DFT results

wurtzite indium phosphide was studied in r2SCAN, where its lowest Γ-point phonon frequency excluding acoustic modes (imaginary reported as negative) equals 54.29 cm-1.
t-hafnium oxide was studied in PBE, where its lowest Γ-point phonon frequency excluding acoustic modes (imaginary reported as negative) equals 55.93 cm-1.
rhombohedral In2Ga2AlP5 (R3m, no. 160) was studied in MACE-MPA-0 (machine-learned potential), where its lowest Γ-point phonon frequency excluding acoustic modes (imaginary reported as negative) equals 45.55 cm-1.
Within PBE, tetragonal Ga2Al3As5 (I-4m2, no. 119) (+0.8% biaxial strain in the (001) plane) is found to have a lowest Γ-point phonon frequency excluding acoustic modes (imaginary reported as negative) of 55.74 cm-1.
Experimentally, unstrained MgO (NaCl type, Fm-3m) has an electronic permittivity of 2.95 (infrared reflectivity oscillator fit). Within PBEsol, wurtzite MgO (P63mc) (+1.12% shear strain between [1-100] and [11-20]) is found to have a lowest Γ-point phonon frequency excluding acoustic modes (imaginary reported as negative) of 190.4 cm-1 and a relative permittivity εr (electronic contribution, averaged over directions) of 3.011.
trigonal Cu2InAlS4 (P-3m1, no. 164) was studied in MACE-MPA-0 (machine-learned potential), where its lowest Γ-point phonon frequency excluding acoustic modes (imaginary reported as negative) equals 15.74 cm-1.
Al2AsSb (R3m) (-4.5% uniaxial strain along [0001]) was studied in PBE, where its lowest Γ-point phonon frequency excluding acoustic modes (imaginary reported as negative) equals 55.55 cm-1.
monoclinic Li3Hg2SbO6 (C2/m, no. 12) was studied in PET-OMat-S (machine-learned potential), where its lowest Γ-point phonon frequency excluding acoustic modes (imaginary reported as negative) equals 30.19 cm-1.